| Formula | System | Method | Remark | Result |
|---|---|---|---|---|
| V_In with 2 added H near the a-HfO2/a-In3GaZn2O8 interface | 3.2 Å from interface 1 on the amorphous In3GaZn2O8 side | HISS | one site in one model; the passivant doesn't stay bonded at the defect; the same calculation in HSE06 missed its lab check | transition level above valence band of amorphous In3GaZn2O8 (+1/-1) 1.41 eV |
| an O vacancy near the interface of amorphous Al2O3 on amorphous In3GaZn2O8 | 4.2 Å into the amorphous Al2O3 from interface 1, at a site bonded to 3 Al | HSE06 hybrid DFT | one site in one model; one charge is only metastable; not converged with the cell's size; a lower structure may be missing; this method missed its lab check | transition level above valence band of amorphous In3GaZn2O8 (+2/+1) 3.99 eV; transition level below conduction band of amorphous In3GaZn2O8 (+2/+1) -1.73 eV; transition level above valence band of amorphous Al2O3 (+2/+1) 4.03 eV; transition level below conduction band of amorphous Al2O3 (+2/+1) 1.41 eV; transition level above valence band of amorphous In3GaZn2O8 (+2/0) 3.83 eV; transition level below conduction band of amorphous In3GaZn2O8 (+2/0) -1.57 eV |